Simulation summary

Pb2Si3C3Sn2 (space group R3m) / LDA / density: 7.244 g/cm³ / mean distance to the nearest neighbour: 2.251 Å / lattice constant a: 3.205 Å / lattice constant c: 59.70 Å / mean distance from the Pb site to its first shell of neighbours: 3.093 Å
Li$_{2}$ZnSnS$_{4}$ (lithium zinc tin sulfide) (space group Pmn2$_{1}$, No. 31) / PBE / density: 3.092 g/cm³ / mean distance to the nearest neighbour: 2.386 Å / lattice constant a: 7.752 Å / lattice constant b: 7.006 Å / lattice constant c: 6.452 Å / shortest distance from Sn to another atom: 2.416 Å; vs observed: Li2ZnSnS4 (phase not stated): density 3.173 g/cm³ (calculated from X-ray cell)